Formula, Space group, System, Theory, Remark, Result
hydroxylated (-111) face of monoclinic-phase ZrO2 bearing 4.5 bridging OH groups per square nanometer, -, "intact adsorbed Si2H6, surface coverage 0.75 nm⁻²", r2SCAN on r2SCAN+rVV10 geometries, a bond of the surface opens, adsorbate-induced vacuum level shift relative to the adsorbate-free surface 0.55 eV
bare Mo(110), -, "band of the Si-F stretch of F bonded to Si (one mode per cell) at the reacting site before the step F* + SiF3* → SiF4 (earlier: SiF4 dissociates at its bond to F), 1.1 nm² cell", rev-vdW-DF2, such values missed their lab check in r2SCAN+rVV10, ω_harm 860 cm^-1
"Pca2₁ HfO2 with 6.25% Y on cation sites, compensated by vacancies on 1.56% of O sites", -, "lattice-matched to the polar phase's (111) plane under +3% biaxial strain, own minimum-energy orientation, cation disorder from a single Hf30Y2O63 SQS", DFT-LDA, not checked against measurements, shortest cell edge in the pseudocubic setting 5.059 Å; intermediate edge length of the pseudocubic cell 5.073 Å; long-axis lattice parameter of the pseudocubic cell 5.251 Å
4H-silicon carbide, -, "Mg substituting for Si next to Mg substituting for Si (Mg_Si–Mg_Si), hexagonal and quasi-cubic Si sites, net spin 2 μB at charge 0 and 3 μB at charge -1, metastable configuration at charge 0", HISS, may be a broken-symmetry spin state; the spin is unsure; this method missed its lab check, acceptor ionization energy (0/-) 0.80 eV; (0/-) level's depth below the conduction band minimum 2.89 eV
tetragonal rutile tin dioxide, -, "Mn substituting for Sn (Mn_Sn), charge 0, spin 3/2, about D2h symmetry, nucleus: Sn with 6 O at 2.06 to 2.09 Å, 3.69 Å from the atom with the most spin, mean of 4 alike", HSE06 hybrid DFT, the isotropic part lacks core polarization, smallest-magnitude principal value of the ¹¹⁹Sn hyperfine tensor -22.4 MHz; intermediate-magnitude principal value of the ¹¹⁹Sn hyperfine tensor -22.6 MHz; A(¹¹⁹Sn) principal value (largest in magnitude) -24.8 MHz
amorphous 1:3:6 indium-gallium-zinc oxide, -, "In atom (neighbours O at 2.06, 2.07, 2.15, 2.17 and 2.62 Å; nearest metal Ga at 2.93 Å; 2.51 Å from the defect) at an O vacancy (charge +2; the missing O was bonded to 1 In, 1 Ga and 2 Zn; nearest metals Ga at 2.2 Å, Zn at 2.2 Å, Zn at 2.3 Å, In at 2.5 Å and Zn at 2.9 Å)", LAK ΔSCF on r2SCAN geometries, "not checked against measurements; a learned potential made the glass; without the cell's charged background, about 0.2 eV higher per unit of positive charge", In 3d binding energy relative to the average for indium in the defect-free film 0.69 eV
interstitial O in amorphous In-Ga-Zn oxide (In:Ga:Zn = 2:1:1), -, mean over sites, HISS + transition-state theory with r2SCAN prefactors, "a learned potential made the glass; not checked against measurements; it may sooner change its charge at most sites; a lower hop is often missed; leaves out hops that are too fast for the theory, which lowers the mean", "log10 of the lowest-barrier jump rate of the surplus oxide ion, s⁻¹, charge state -2, T = 400 °C 5.5"
"bare tetragonal SrTiO3(001), SrO-ended", -, "ordered monolayer of C6H6O (R-OH → RO* + H*, R = phenyl, H* on a surface anion), surface density 3.3 molecules per nm², 1 in each cell", rev-vdW-DF2, -, "average number of molecule–surface bonds 3 per molecule; avg. bond length, adsorbate O to substrate Sr 2.62 Å; C–Sr adsorption bond length (C of the molecule, Sr of the surface) 2.92 Å"
In segregant at the coincidence interface between Mo(110) and β-Si3N4(0001), -, "substituting on the most compressed Mo site, one solute atom per 1.05 nm², matched at 15:2 surface cells, rotated by 19.5°, Si3N4 strained by 3.6% and 1.5%", r2SCAN meta-GGA, "not checked against measurements; an idealized interface, with no sites tried inside the Si3N4", E_seg vs. substitutional solute in bulk Mo (E_seg < 0: segregation favored) 0.68 eV
clean (10-10) surface of wurtzite ZnO, -, "O atom (in C9H21O3Ti; bonded to C and Ti, and to Zn of the surface; one of 2 alike) of the adsorbed product of the step Ti(OiPr)4 → Ti(OiPr)3* + OiPr*, surface coverage 0.75 nm⁻²", PBEsol ΔSCF on r2SCAN+rVV10 geometries, "its lab check passed, but had no case like this; the product may have lower forms", "EB(O 1s) (adsorbate-free surface E_vac = 0, calibrated to one experimental line) 536.57 eV; oxygen 1s core-electron binding energy shift (ΔCEBE) from the same level in the substrate 0.95 eV"
bare (-111) surface of monoclinic HfO2, -, "C atom (bonded to H and 2 C, and to Hf of the surface; one of 3 alike) of intact adsorbed MgCp2, surface coverage 0.76 nm⁻²", HSE06 ΔSCF on r2SCAN+rVV10 geometries, "not checked against measurements; partly dissociated, with a bond stretched by over 18%", "ΔEB(C 1s) relative to C bound to H, 2 C and Mg in the free Mg(C5H5)2 molecule -0.84 eV"
amorphous In-Zn oxide (In:Zn = 2:1), -, "In atom (bonded to 5 O; 2.75 Å from the defect) at two interstitial H from a split H2 (charge 0; as one H on metal and a hydroxyl; the metals nearest to either H are Zn at 1.6 Å, Zn at 2.4 Å, In at 2.5 Å, Zn at 2.6 Å and In at 2.7 Å)", LAK on r2SCAN geometries, "such values missed their lab check, which had only other elements; a learned potential made the glass; the sign means little, as η is near 1", quadrupole coupling constant C_Q of ¹¹⁵In 222 MHz
Cl-terminated α-cristobalite SiO2(101) (4.9 Cl/nm²), -, "O atom (in O3; bonded to 2 O) of reacted O3 (turned into ClO3 (with Cl from the slab, on Si)), surface coverage 0.61 nm⁻²", r2SCAN ΔSCF on r2SCAN+rVV10 geometries, not checked against measurements; other products may be lower, initial-state part of the O 1s shift (relative to O bonded to 2 O in gaseous O3) -2.86 eV
amorphous 1:1:2 indium-gallium-zinc oxide, -, "Zn atom (bonded to 3 O; to 4 O without the defect; 2.00 Å from the defect) at an O vacancy (charge 0; the missing O was bonded to 2 Ga and 1 Zn; nearest metals Ga at 1.5 Å, Ga at 1.7 Å, Zn at 2.0 Å, Zn at 3.5 Å and Ga at 3.6 Å)", r2SCAN meta-GGA, such values missed their lab check; a learned potential made the glass, zinc-67 quadrupolar coupling C_Q 26.4 MHz; quadrupole asymmetry parameter η 0.27
CH3CH2CH2CH2 adsorbed on Al/Ru-terminated RuAl(110), -, -, rev-vdW-DF2, -, "nearest surface Ru distance from adsorbate C 2.22 Å; nearest surface Al distance from adsorbate C 2.41 Å; nearest surface Ru distance from adsorbate H 1.79 Å; r_max(C–H), adsorbate-internal bonds 1.23 Å; longest carbon-carbon bond length in the adsorbate 1.53 Å"
Zn2SnO4, P4122, In on Sn's site, DD-RSH-CAM, the carriers may be the host's own; a charge may not be stable; this method missed its lab check, "maximum stable charge state, q_max 1 e"